{"compound": "monoclinic HfO2(001) surface after amination, with 3.8 bridging NH2 per nm² and 3.8 bridging OH per nm²", "system": "band of the antisymmetric C-H stretch of CH3 bonded to Si (6 modes per cell) at the reacting site after the step N-H* + SiMe3(NMe2) → N-SiMe3* + HNMe2, 1.1 nm² cell", "method": "GGA-PBEsol", "remark": "not checked against measurements; the product may have lower forms", "infrared band strength per cell for out-of-plane polarisation [km/mol]": 18}
{"compound": "amorphous InGaZnO_x (In/Ga/Zn molar ratio 5/1/6)", "system": "O atom (bonded to 2 In and 2 Zn; 3.27 Å from the defect) at interstitial H (charge -1; as a hydroxyl; nearest metals Zn at 2.6 Å, In at 2.7 Å, Ga at 2.8 Å, Zn at 2.8 Å and In at 2.8 Å)", "method": "HSE06 on r2SCAN geometries", "remark": "such values missed their lab check; a learned potential made the glass; it may ionize in a larger cell; metals trap two of the electrons, and in HSE06 such forms are almost never as stable as charge +1", "¹⁷O C_Q [MHz]": 2.88}
{"compound": "dissociation of adsorbed AlH(CH2CHCH2) into Al(CH2CHCH2)* and H* on Al-terminated Ni2Al3(10-11)", "method": "rev-vdW-DF2", "Al-H separation at the saddle point for the dissociating bond [Å]": 3.01, "TS imaginary mode frequency with a frozen slab (absolute value) [cm^-1]": 392, "net Bader charge of the adsorbate at the transition state [e]": -1.90, "ZPE correction to the forward barrier [eV]": -0.05}
{"compound": "wurtzite AlN", "space_group": "P63mc", "system": "Y on Al's site next to Y on Al's site, charge -1, spin 1/2, about Cs symmetry, nucleus: Al with 4 N at 1.86 to 1.94 Å, 3.08 Å from the atom with the most spin", "method": "HSE", "remark": "the sign means little, as η is near 1", "e²qQ/h of ²⁷Al [MHz]": -4.25, "electric field gradient asymmetry parameter": 0.92}
{"compound": "2H-MoS2", "space_group": "P6_3/mmc", "system": "Ti substituting for Mo paired with Cl substituting for S, 2H polytype, at the measured lattice, charge -1, atom: Cl with 1 Ti at 2.47 Å, 2 Mo at 2.47 Å and 2 S at 3.12 to 3.18 Å, part of the defect", "method": "r2SCAN ΔSCF", "remark": "such values missed their lab check, which had only other elements", "Cl 2p core-level binding energy shift relative to substitutional Cl on the S site in charge state +1 [eV]": -1.13, "Cl 2p initial-state CLS vs. Cl_S (q = +1) [eV]": -1.24, "Cl 2p XPS shift due to final-state effects (referenced to chlorine substituting for sulfur in the +1 charge state) [eV]": 0.11}
{"compound": "tetragonal GeO2", "system": "Fe substituting for Ge, net spin 4 μB at charge 0 and 5 μB at charge -1, in a metastable form at charge 0", "method": "DD-r2SCAN", "remark": "such values missed their lab check", "classical (Franck-Condon) emission energy for radiative electron capture at charge 0 [eV]": 2.65, "vertical excitation energy from the defect level to the CBM, initial charge state -1 [eV]": 4.71, "vertical emission energy for radiative hole capture at charge state -1 [eV]": 0.29, "E_opt (vertical), hole photoionization to the valence band from charge 0 [eV]": 2.35}
{"compound": "cubic In2O3", "system": "Mg substituting for In, on the In site with 6 O neighbours at a mean 2.19 Å, net spin 2 μB at charge +1 and 1 μB at charge 0", "method": "HSE", "remark": "the same atoms are lower as another defect", "configuration-coordinate difference ΔQ between the q = +1 and q = 0 equilibrium geometries [amu^½ Å]": 3.57, "maximum atomic displacement between charge states +1 and 0 [Å]": 0.24}
{"compound": "Zr at the Mo(110)/β-Si3N4(0001) coincidence interface", "system": "one solute atom per 1.05 nm², matched at 15:2 surface cells, rotated by 19.5°, Si3N4 strained by 3.6% and 1.5%", "method": "r²SCAN", "remark": "not checked against measurements; an idealized interface, with no sites tried inside the Si3N4; the fracture surfaces are metastable", "E_seg,FS (solute, bulk Mo substitutional site to Mo fracture surface, negative if bound) [eV]": -1.12}
{"compound": "amorphous InGaZnO_x (In/Ga/Zn molar ratio 3/2/1)", "system": "Ga atom (bonded to 4 O at 1.80 to 1.89 Å), defect-free, quenched sample 5", "method": "r²SCAN", "remark": "such values missed their lab check; a learned potential made the glass; the sign means little, as η is near 1", "quadrupole interaction constant C_Q of the ⁷¹Ga nucleus [MHz]": 22.0, "quadrupolar asymmetry parameter η_Q": 0.99}
{"compound": "a-SiO2 terminated by OSi(CH3)3 (2.1 nm⁻²) and OH (2.1 nm⁻²)", "system": "C atom (in C6H10; bonded to 3 H and C; one of 2 alike) of reacted 3-hexyne (turned into C7H13 (with CH3 from the slab, on Si)), coverage 0.69 per nm²", "method": "HSE06 ΔSCF on r2SCAN+rVV10 geometries", "remark": "not checked against measurements; one small patch, and a learned potential made the glass; the surface is metastable, as it has a lower form; other products may be lower", "core-level C 1s binding-energy shift (relative to C bonded to 3 H and C in gaseous hexyne) [eV]": -1.07}
{"compound": "amorphous InGaZnO_x (In/Ga/Zn molar ratio 2/1/3)", "system": "O atom (of a hydroxyl; neighbours Zn at 2.00 Å (which has 4 O), Zn at 2.04 Å (4 O), In at 2.46 Å (6 O); H at 0.995 Å; 1.0 Å from the defect) at interstitial H (charge +1; as a hydroxyl; nearest metals Zn at 2.5 Å, Zn at 2.5 Å, Zn at 2.6 Å, In at 2.7 Å and In at 3.2 Å), 1 eV broadening, energy scale calibrated to ZnO's measured peak", "method": "r2SCAN with half a core hole", "remark": "not checked against measurements; a learned potential made the glass; includes a lasting rearrangement of the glass", "oxygen K-edge photoabsorption cross section at peak 1 of 2 [Mb]": 0.94, "O K-edge XANES peak height (absolute cross section, 2nd of 2 peaks) [Mb]": 1.43}
{"compound": "amorphous InGaZnO_x (In/Ga/Zn molar ratio 2/1/2)", "system": "In atom (neighbours O at 2.11, 2.13, 2.18, 2.20 and 2.24 Å; H at 1.90 Å; nearest metal Zn at 2.84 Å; 1.9 Å from the defect) at two interstitial H from a split H2 (charge 0; as one H on metal and a hydroxyl; the metals nearest to either H are In at 1.9 Å, Zn at 2.4 Å, Zn at 2.4 Å, Zn at 2.5 Å and Zn at 2.5 Å)", "method": "r²SCAN", "remark": "not checked against measurements; a learned potential made the glass; with the core hole its sign may differ", "In 1s binding energy shift in the initial-state approximation, relative to the In mean in the pristine film [eV]": -0.38, "defect-induced initial-state shift in the In 1s binding energy of the same atom [eV]": -0.38}
{"compound": "Bi-doped In2O3 (Ia-3, 6.25% of In sites substituted, 1.9×10²¹ cm⁻³)", "system": "periodic array of neutral dopants, site beside 6 O, at the undoped r2SCAN lattice, site symmetry -3, no spin-orbit coupling", "method": "r²SCAN", "remark": "not checked against measurements; another form is close in energy, and other methods may prefer it", "dopant-induced VB edge shift (host-core reference) [eV]": -0.054, "Bloch spectral weight of the VB edge [%]": 94, "percentage contribution of bismuth to the valence band maximum (VBM) [%]": 0.4}
{"compound": "hexagonal VN", "space_group": "P-6m2", "system": "Nb substituting for vanadium, rich limits set by the pure elements or spontaneous vacancies, ignoring other compounds", "method": "RPBE on r2SCAN geometries", "remark": "not checked against measurements", "Nb impurity formation energy in the V-rich limit, referenced to bulk Nb [eV]": 0.56, "Nb impurity formation energy in the N-rich limit, referenced to bulk Nb [eV]": -1.39}
{"compound": "aqueous cleavage of the Si-O bond of Si(OH)3-OAs(OH)2 (a cluster model of arsenic-doped oxide) by HO2⁻ (keeping its O-O bond)", "system": "3 further explicit waters, etchant at 1 mol/L, associative path", "method": "B3LYP-D4/C-PCM", "remark": "this method missed its lab check", "ΔG(lower → upper point) at T = 25 °C using the barrier-determining pair from ωB97M-V [kJ mol⁻¹]": 59.8}
{"compound": "cubic BN (F-43m) with Si at 1.56% of the B positions and a dopant density of 1.3 × 10²¹ /cm³", "system": "periodic array of neutral dopants, at the undoped r2SCAN lattice, no spin-orbit coupling", "method": "TASK on r2SCAN geometries", "remark": "not checked against measurements", "number of conduction electrons per impurity atom": 1}
{"compound": "gas-phase dissociative electron attachment e⁻ + Ru(dmae) → Ru⁻ + dmae", "system": "dmae: 2-dimethylaminoethoxo", "method": "CCSD(T)//ωB97X-D3(BJ)", "remark": "not checked against measurements; a ground state's spin is unsure; spin-contaminated; an atom's spin-orbit lowering may be too small", "thermochemical threshold at 0 K [eV]": 2.40}
{"compound": "thermal ALD of Mo on Mo(110) from Mo(CO)6, then NH3, then H2", "system": "doses: 10 Pa for 2 s then 100 Pa for 10 s then 100 Pa for 10 s, with 5 s purges", "method": "a mean-field microkinetic model on RPBE//rev-vdW-DF2 (worse than guessing on published processes)", "remark": "this model missed its lab check; the model has no sink for the precursor's carbon, so any that stays limits growth; saturation is unsure, as dense layers rebuild the surface; unlimited, CVD-like growth from an endless supply of gas, with solid C favoured; not yet steady", "net Mo atom uptake per ALD cycle at 200 °C [atoms/nm²]": 880}
{"compound": "product-side complex on the gas-phase ligand-exchange pathway from Sn(C2H5)Cl3 + Zn(C2H5)2 to Sn(C2H5)2Cl2 + Zn(C2H5)Cl", "system": "singlet", "method": "PBE0-D3(BJ)//ωB97X-D3(BJ)", "remark": "not checked against measurements", "enthalpy change from the free reactants at 298 K [kJ mol⁻¹]": -130.9}
{"compound": "gas-phase reaction SnHCl + H2 → SnH2 + HCl", "method": "transition-state theory with Eckart tunneling on CCSD(T)//ωB97X-D3(BJ)", "remark": "the same calculation in ωB97M-V missed its lab check on rates; its basis overbinds saddles with such heavy atoms, so the barrier is probably too low", "log10 of the high-pressure-limit rate constant (cm³ molecule⁻¹ s⁻¹) at 100 °C": -27.8, "log10 of the high-pressure-limit rate constant (cm³ molecule⁻¹ s⁻¹) at 200 °C": -24.4, "log10 of the high-pressure-limit rate constant (cm³ molecule⁻¹ s⁻¹) at 300 °C": -22.1, "log10 of the high-pressure-limit rate constant (cm³ molecule⁻¹ s⁻¹) at 400 °C": -20.6}
{"compound": "rutile GeO2 (P42/mnm) with Nb on 4.17% of the Ge sites (1.5×10²¹ cm⁻³)", "system": "periodic array of neutral dopants, at the undoped r2SCAN lattice, no spin-orbit coupling", "method": "LAK on r2SCAN geometries", "remark": "not checked against measurements; one dopant per cell can't show mixed charge states", "number of free charge carriers in the host bands per impurity atom": 0.00}
{"compound": "bare Pt(111) surface", "system": "N atom (in H3N2; bonded to H and N, and to 2 Pt of the surface) of the adsorbed product of the step N2H4 → NHNH2* + H* (N2H4 dissociates at a bond to H), coverage 0.94 per nm²", "method": "RPBE ΔSCF on r2SCAN+rVV10 geometries", "remark": "the program warned about the relaxation's electronic state; the product may have lower forms", "N 1s binding energy (referenced to the Fermi level, calibrated to one measured line) [eV]": 399.56}
{"compound": "polar orthorhombic (Pca21) ZrO2 with Be on 3.12% of the cation sites and compensating vacancies on 1.56% of the O sites", "system": "(001) film at 0% biaxial strain, one quasi-random Zr31BeO63 cell, uniform polarization reversal with the polar and spacer layers swapping roles", "method": "r2SCAN+rVV10", "average anion displacement during polarization switching, measured against the cations [Å]": 0.493, "average dynamical charge per anion along the switching path [e]": -2.02}
{"compound": "O vacancy plus S close to the interface between Al2O3 and the (0001) face of GaN", "system": "0.8 Å into the amorphous Al2O3 from interface 1, the Ga face, (0001), of GaN against Al2O3", "method": "HSE", "remark": "one site in one model; this method missed its lab check", "isotropic part of the 33S hyperfine tensor at the atom with the largest spin, charge state +1 [MHz]": 15.6}